1. a-InGaZnO₄ (low density, 5.24 g/cc), O atom (bonded to 2 In and 1 Ga at 1.84 to 2.18 Å), defect-free, melt-quenched sample 6: r²SCAN with semicore states (remark: such values missed their lab check; a learned potential made the glass) ¹⁷O quadrupole coupling C_Q (eQV_zz/h) 3.30 MHz